{"compound": "monoclinic SnPt₃S₄Se₄", "space_group": "Cm", "system": "isolated sheet, 1 layer thick", "method": "HSE06+D3(BJ)", "remark": "doubtful", "IP [eV]": 6.40}
{"compound": "orthorhombic GaAl₄AsSb₄(100) surface", "space_group": "Imm2", "system": "film thickness 8.6 Å", "method": "HSE", "calculated bandgap energy [eV]": 1.40}
{"compound": "rhombohedral KIrS₂", "space_group": "R3m", "method": "r²SCAN", "average volume per atom [Å3/atom]": 20.2}
{"compound": "monoclinic LaCoC₂", "space_group": "Cc", "method": "BEEF-vdW", "calculated energy of the lowest unoccupied state relative to the highest occupied state [eV]": 0.000}
{"compound": "delafossite silver aluminum oxide", "space_group": "R3̄m", "system": "Br-on-O substitution, 1-in-14 replacement", "method": "r2SCAN+rVV10", "substitution energy E_sub [eV]": 5.34}
{"compound": "trigonal AuInSb(112̄0) surface", "space_group": "P3m1", "system": "film thickness 10.1 Å", "method": "r2SCAN+SOC", "WF [eV]": 4.53}
{"compound": "orthorhombic YPtGa₄(110) surface", "space_group": "Cmcm", "system": "film thickness 4.1 Å", "method": "r2SCAN+SOC", "remark": "doubtful: it includes the strain energy of another functional's geometry", "surface formation energy [J/m^2]": 1.16}
{"compound": "tetragonal Sr₃Pt₄Zn₄", "space_group": "I4̄2m", "system": "neutral C interstitial, 33-atom supercell, elemental reference states", "method": "HSE", "remark": "doubtful: it includes the strain energy of another functional's geometry", "E_form [eV]": 2.47}
{"compound": "Y3AgIn3Ge2", "space_group": "P31m", "system": "neutral In vacancy, 27-atom cell", "method": "r2SCAN+rVV10", "near-Fermi-level density of states (DOS, window half-width ≈ 0.4 eV) [states/eV per atom]": 0.459}
{"compound": "orthorhombic Ca₃Ag₂Zn(100) surface", "space_group": "Cmmm", "system": "film thickness 5.1 Å", "method": "HSE", "remark": "doubtful: it includes the strain energy of another functional's geometry", "surface formation energy [J/m^2]": 0.56}
{"compound": "TaNb2O6", "space_group": "P42/mnm", "method": "GGA-PBEsol", "near-Fermi-level density of states (DOS, window half-width ≈ 0.4 eV) [states/eV per atom]": 0.338}
{"compound": "monoclinic Sb₂Ga₂STeSe₄", "space_group": "Cm", "method": "rev-vdW-DF2", "remark": "doubtful: the cell and its end members may not have kept one structure", "ΔE_mix vs. Cm Sb₂Ga₂SSe₅ and Cm Sb₂Ga₂STe₅ [meV per atom]": 6.608}
{"compound": "monoclinic PdGeSe₃", "space_group": "C2/m", "method": "mTASK", "E_onset (α = 10 μm⁻¹) [eV]": 2.238, "optical reflectance for 589 nm light [%]": 31.98, "n(589 nm)": 3.587, "k (589 nm)": 0.232, "n(193 nm)": 2.289, "k (193 nm)": 1.419}
{"compound": "YSc4Hf", "space_group": "Amm2", "system": "(010) surface, 9.8 Å film", "method": "HSE", "near-Fermi-level density of states (DOS, window half-width ≈ 0.2 eV) [states/eV per atom]": 1.008}
{"compound": "Cr", "space_group": "Pm-3n", "system": "Pd substituting for Cr (12-fold site), 1 in 32", "method": "LAK", "near-Fermi-level density of states (DOS, window half-width ≈ 0.4 eV) [states/eV per atom]": 0.733}
{"compound": "orthorhombic MgScAg₂F₇", "space_group": "Imm2", "system": "Br-on-F substitution (site 1 of 6), 1-in-28 replacement", "method": "GGA-PBEsol", "substitution energy E_sub [eV]": 2.19}